Task: estimate the r²SCAN result for PdAg (P-6m2).
Answer: bulk modulus 143 GPa

Task: estimate the HSE06 result for cubic HfRuFe4 (F-43m, No. 216).
Answer: bulk modulus 169 GPa